the (11-20) NiRu3Mo2 surface [#187] (4.1 Å film) was studied in r2SCAN meta-GGA (remark: doubtful), where its work function φ equals 4.08 eV.

the (10-10) Ga3CoZr2 surface [#194] (13.5 Å film) was studied in HSE06 hybrid DFT, where its work function φ equals 3.70 eV.

Within DFT (PBEsol), the (101) Ga10NiLa2 surface [#139] (12.7 Å film) is found to have a work function φ of 4.15 eV.

the (100) ZrCuP2 surface [#129] (3.6 Å film) was studied in DFT (PBEsol), where its work function φ equals 4.51 eV.

the (010) Ru2MoZr3Si3 surface [#38] (11.8 Å film) was studied in r2SCAN meta-GGA, where its work function φ equals 3.93 eV.

the (010) Zn6Cu2Mn surface [#12] (3.8 Å film) was studied in r2SCAN meta-GGA (remark: not the ground state), where its work function φ equals 4.02 eV.

Within r2SCAN meta-GGA, the (110) CuPd4 surface [#139] (3.9 Å film) is found to have a work function φ of 5.00 eV.

A film with its surfaces parallel to the (001) planes of AuTa4 (about 11 Å thick ({110} on the underlying cubic axes), with Mo for the outermost Ta) was studied in r2SCAN meta-GGA, where its work function φ equals 4.44 eV.

Within DFT (PBEsol), the (100) surface of CaNiCN [P4/nmm] (8.6 Å film) is found to have a work function φ of 2.98 eV.

the (010) Ni5MgP2 surface [#71] (6.4 Å film) was studied in DFT (PBEsol), where its work function φ equals 4.34 eV.

The (101) surface of Mg2NbPd3 [P4/mmm] (5.6 Å film) was studied in r2SCAN meta-GGA, where its work function φ equals 3.79 eV.

the (10-11) hexagonal VB2 surface (11.7 Å film) was studied in mBEEF, where its work function φ equals 4.70 eV. As measured, VB2 (P6/mmm) has a work function of 4.03 eV (298 K).

Within r2SCAN+SOC, the (101) surface of ZrRh5Al4 [P4/mmm] (8.7 Å film) is found to have a work function φ of 3.86 eV.

Within rVV10, a sheet of TaSn3S8 [C2/m] (2 layers) is found to have a work function φ of 5.76 eV.

the (11-20) SnTaSe2 surface [#187] (6.8 Å film) was studied in HSE06 hybrid DFT, where its work function φ equals 4.38 eV.

Within BEEF-vdW, the (110) ZnRhScMg surface [#216] (6.8 Å film) is found to have a work function φ of 4.02 eV.